| Crystal | Space group | Method | Theoretical smallest valence-to-conduction band gap at the same k-point [eV] | Harmonic average of the effective mass of holes over crystal directions [m_0] |
|---|---|---|---|---|
| ZnLuAlTe4 | I-4 | hybrid DFT (HSE06) | 2.926 | 1.497 |